First-principles data

PET-OMat-S (machine-learned potential) predicts that ordered MgS$_{0.25}$Te$_{0.75}$ (space group P-4m2) (+1.5% biaxial strain in the (001) plane, other dimensions held) has an energy relative to the unstrained cell of 3.548 meV/atom and a mean in-plane stress, positive in tension of 1.179 GPa.

GGA-PBE predicts that MgCuO2 (space group No. 187) has a volume of 11.2 Å³/atom.

GFN1-xTB (tight binding) predicts that SiGe (space group P63/mmc) has a volume of 18.6 Å³/atom.

optB88-vdW predicts that palladium iridium platinum germanide (Pd$_{2}$IrPtGe$_{4}$) (space group Pm) has a density of states within about 0.2 eV of the Fermi level of 0.324 states/eV per atom.